corundum-type Ga₂O₃, C_Ga, charge state +1, off-center C, phonon-carrier scattering neglected, directionally averaged
functional: r2SCAN + T-matrix and Boltzmann transport
remark: this method missed its lab check on dopants that give free carriers; the defect's scattering is probably a little low
concentration of defects at which the phonon thermal conductivity at 300 K falls by 10%: 4.1e+19 cm⁻³
concentration of defects at which the phonon thermal conductivity at 300 K falls by 50%: 6.3e+20 cm⁻³

the aqueous conversion of [Ag(C3H4N2)(H2O)2]⁺ (T-shaped, singlet, ligand bound by 1 ring N, protonated at ring N) to [Ag(C3H4N2)(H2O)]⁺ (linear, singlet, ligand bound by 1 ring N, protonated at ring N), balanced by liquid water; ligand, in any protonation state: imidazole
functional: PBE0-D3(BJ)/SMD//B3LYP-D4 with no outer waters
remark: not checked against measurements
ΔG°(25 °C): -9.6 kJ mol⁻¹

amorphous Al2O3 with 7.2 OH per nm², RuO4 adsorbed, 1.11 nm² cell, gas at 10 Pa
functional: transition-state theory on r2SCAN+rVV10
remark: not checked against measurements; includes a surface proton's move; one patch of a glass that a learned potential made; the slab has a lower form
log10(θ) at adsorption-desorption equilibrium for the intact molecule, 250 °C, reactions ignored: -3.7

surface reaction SiH₂CH₃(ads) → SiHCH₃(ads) + H(ads) on ScSi(010) with mixed Sc/Si termination (c < a < b)
functional: rev-vdW-DF2
remark: the program warned about an electronic state
breaking Si-H bond distance at the TS: 2.17 angstrom
transition-state imaginary-mode wavenumber with immobile slab atoms, sign dropped: 211 1/cm
transition-state net Bader charge of the adsorbate: -1.11 e
zero-point vibrational energy correction to the forward reaction barrier: -0.10 eV